Calculated properties

Q: What does rev-vdW-DF2 give for Al(CH3)3 on Mo(321) with 5.4 preadsorbed Al atoms per nm² (1.11 nm² cell) (remark: an adsorbed state may be short-lived; it may split as it lands)?
A: The net Bader charge on the adsorbate is -0.23 e, the work function change on adsorption is -0.20 eV and the highest harmonic wavenumber of the adsorbate is 3000 cm-1.

Q: What does rev-vdW-DF2 give for H atom adsorbed on Ir(211) precovered with 1.6 methylcyclopentadienyl (MeCp) groups per nm² (1.82 nm² cell)?
A: The net Bader charge on the adsorbate is -0.18 e, the work function change on adsorption is 0.01 eV and the highest harmonic wavenumber of the adsorbate is 1379 cm-1.